Compound	System	Theory	Remark	²H quadrupole coupling C_Q (eQV_zz/h) [MHz]	Electric field gradient asymmetry parameter
InGaZnO₄ quenched into the amorphous state at 270 K ps⁻¹	H atom (of a hydroxyl; nearest O at 0.983 and 1.98 Å; its O has In at 2.19 Å (which has 6 O), In at 2.19 Å (6 O), In at 2.42 Å (3 O)) at interstitial H (charge -1; as a hydroxyl; nearest metals In at 2.6 Å, In at 2.7 Å, Ga at 2.8 Å, In at 2.8 Å and In at 3.0 Å)	LAK on r2SCAN geometries	such values missed their lab check, which had only other elements; a learned potential made the glass; metals trap two of the electrons, and in HSE06 such forms are almost never as stable as charge +1; includes a lasting rearrangement of the glass	0.243	0.04